DFT results

Formula	Symmetry	System	Method	Remark	Result	experimental value
Cd2HgS3	P3m1	+2% equibiaxial strain in (0001), other strain components zero	r2SCAN	-	hole conductivity effective mass (directional harmonic mean) 0.175 mₑ	-
B1 AgCl	-	at 1 GPa	PBEsol	-	hole conductivity effective mass (directional harmonic mean) 0.617 mₑ	-
MgCdZn2O4	P3m1	-1.5% biaxial strain in the (0001) plane, other dimensions held	PBE	-	hole conductivity effective mass (directional harmonic mean) 0.512 mₑ; energy relative to the unstrained structure 4.963 meV/atom; average in-plane stress (σ_xx + σ_yy)/2 (tensile > 0) -3.939 GPa	-
Cu2GaAlO4	P-3m1	-	LDA	doubtful	hole conductivity effective mass (directional harmonic mean) 1.411 mₑ	-
BCT-ZnO	-	(001) biaxial strain, ε = +1%	r2SCAN	-	hole conductivity effective mass (directional harmonic mean) 0.533 mₑ; energy relative to the unstrained structure 1.050 meV/atom; average in-plane stress (σ_xx + σ_yy)/2 (tensile > 0) 1.387 GPa	unstrained ZnO (P63mc): hole mass = 0.59 m_e (overall value)
Ag5PS4Cl2	Amm2	-1.6% biaxial strain in the (010) plane	LDA	-	hole conductivity effective mass (directional harmonic mean) 0.814 mₑ	-
MgSn2ZnO4	P4mm	-	r2SCAN+D3(BJ)	-	hole conductivity effective mass (directional harmonic mean) 0.640 mₑ	-
ordered Sb2Se1.5Te1.5	Pmn21	(010) biaxial strain, ε = +0.5%	LDA	doubtful: the gap is so narrow that the bands may be inverted	hole conductivity effective mass (directional harmonic mean) 0.651 mₑ	-
RbSnF3	Pm-3m	-	WC	-	hole conductivity effective mass (directional harmonic mean) 0.212 mₑ	-
Mg3ZnS3Se	Pmm2	(001) biaxial strain, ε = -1%	GLLB-SC	-	hole conductivity effective mass (directional harmonic mean) 0.970 mₑ	-
ZrGeO4	P-4m2	-	PBEsol	doubtful	hole conductivity effective mass (directional harmonic mean) 1.587 mₑ	-
ordered Ga0.5Al0.5As	Cm	-	LDA	-	hole conductivity effective mass (directional harmonic mean) 0.161 mₑ	-
Li2CdZnF6	R3	-	vdW-DF2	doubtful	hole conductivity effective mass (directional harmonic mean) 3.972 mₑ	-
PbZn2S2Se	P3m1	same cell size and shape as HgZn2S2Se	PBE	-	hole conductivity effective mass (directional harmonic mean) 0.905 mₑ	-
Sr2HfTiO6	Amm2	-	PBE	-	hole conductivity effective mass (directional harmonic mean) 1.326 mₑ	-
KLiHfN2	P-4m2	-	PBE	-	hole conductivity effective mass (directional harmonic mean) 1.125 mₑ	-
SrAgSH	P4/nmm	-	BLYP	doubtful	hole conductivity effective mass (directional harmonic mean) 0.957 mₑ	-
Cd4Mg3ZnTe8	I-4m2	at 1.5 GPa	mBJ	-	hole conductivity effective mass (directional harmonic mean) 0.384 mₑ	-
ordered Ge0.75Si0.25O2	P2	(001) biaxial strain, ε = -0.5%	r2SCAN	doubtful	hole conductivity effective mass (directional harmonic mean) 1.030 mₑ	-
ScGe2SbTe5	P3m1	-1.2% biaxial strain in the (0001) plane	rev-vdW-DF2	-	hole conductivity effective mass (directional harmonic mean) 0.129 mₑ; energy relative to the unstrained structure 2.285 meV/atom; average in-plane stress (σ_xx + σ_yy)/2 (tensile > 0) -1.027 GPa	-
In2Al3N5	R3m	+2% biaxial strain in the (0001) plane	PBEsol	-	hole conductivity effective mass (directional harmonic mean) 0.502 mₑ; energy relative to the unstrained structure 10.44 meV/atom; average in-plane stress (σ_xx + σ_yy)/2 (tensile > 0) 6.666 GPa	-
MgGeO2	Amm2	-	LDA	-	hole conductivity effective mass (directional harmonic mean) 0.491 mₑ	-
cubic CaSnO3	-	-	PBE	doubtful	hole conductivity effective mass (directional harmonic mean) 1.043 mₑ	-
BeZnSeTe	P3m1	-	mBJ	-	hole conductivity effective mass (directional harmonic mean) 0.383 mₑ	-
ordered Ga0.5Al0.5N	R3m	-	LDA	-	hole conductivity effective mass (directional harmonic mean) 0.519 mₑ	-
Ba2Bi2O5	P21/c	+2.4% biaxial strain in the (001) plane	PBE	doubtful	hole conductivity effective mass (directional harmonic mean) 1.399 mₑ	-
GaBAsSb	R3m	-	PBE+D3(BJ)	-	hole conductivity effective mass (directional harmonic mean) 0.145 mₑ; shear modulus (VRH average) 56.01 GPa; E_VRH 135.9 GPa; c11 162.1 GPa; c12 37.18 GPa	-
AlIn4GaTe3Se3	-	ultrathin sheet	r2SCAN	-	hole conductivity effective mass (directional harmonic mean) 2.730 mₑ	-
InGa5P3As3	P3m1	at 1.5 GPa	PBEsol	-	hole conductivity effective mass (directional harmonic mean) 0.109 mₑ	-
Ga2AlPAs2	Pm	+2% equibiaxial strain in (001), other strain components zero	PBE	-	hole conductivity effective mass (directional harmonic mean) 0.150 mₑ	-
Mg2TiGeO6	R3	[0001] axis strained uniaxially by +0.5%	LDA	-	hole conductivity effective mass (directional harmonic mean) 1.524 mₑ; energy relative to the unstrained structure 0.132 meV/atom; longitudinal stress in uniaxial tension (+) or compression (−) 1.251 GPa	-
MgPbO3	R3c	-	PBE	doubtful	hole conductivity effective mass (directional harmonic mean) 1.974 mₑ	-